DFT results

When benzotriazole adsorbed on amorphous SiO2 with 2.1 OSiMe3 and 2.1 OH per nm² (coverage 0.69 per nm², intact) is calculated with ωB97M-V//r²SCAN+rVV10 (remark: not checked against measurements; distant slab atoms move, so it may depend on the cell's size; one small patch, and a learned potential made the glass; the surface is metastable, as it has a lower form), the adsorbate binding energy Eb (more negative = stronger binding) is -0.97 eV.